When Mo2Ta2O11 in R-3m, No. 166 (at 4 GPa) is calculated with HSE03, the theoretical band gap Eg is 3.8 eV.

When CdMgTe2 in Pmn21, No. 31 is calculated with LDA, the theoretical band gap Eg is 1.1 eV.

When LiH2N in I-4, No. 82 (at 2 GPa) is calculated with PBEsol, the theoretical band gap Eg is 3.5 eV.

When YTaO4 in P-4m2 is calculated with PBE, the theoretical band gap Eg is 2.4 eV. Experiment gives YTaO4 (phase not stated) an optical gap of 5.0 eV (luminescence excitation spectrum).

We ran HSE06@PBE on Pt3GeO4 in Cm, No. 8 (remark: doubtful: the step to a band edge, which was taken from another method's bands, may not hold here) and found that its theoretical band gap Eg is 0.6 eV.

We ran GW (G0W0@PBE) on C3Si in P3m1, No. 156 ([0001], [1-100] shear strain component = +2.4%) and found that its theoretical band gap Eg is 2.0 eV.

When Na2O in Pn-3m, No. 224 (at the lattice parameters of Ag2O) is calculated with PBE0, the theoretical band gap Eg is 2.8 eV.

When SnZnF6 in Pm, No. 6 (-4.5% (100) biaxial strain) is calculated with PBE0@PBE, the theoretical band gap Eg is 4.9 eV.

When GaInAsSb in Cm, No. 8 is calculated with r2SCAN, the theoretical band gap Eg is 0.0 eV.

We ran mBJ on HgCdTe2 in P3m1, No. 156 (-3% strain applied along the [11-20] axis) and found that its theoretical band gap Eg is 0.5 eV.

We ran GW (G0W0@PBEsol) on MgSiO3 ilmenite ((0001)-plane biaxial strain: -3%, cell clamped out of plane) and found that its theoretical band gap Eg is 9.2 eV. In experiments on unstrained MgSiO3 (enstatite, Pbca), the band gap is 8.8 eV (300 K, normal-incidence specular reflectance).

We ran LDA (VWN) on AlBN2 in P-6m2 (at 2 GPa) and found that its theoretical band gap Eg is 2.1 eV.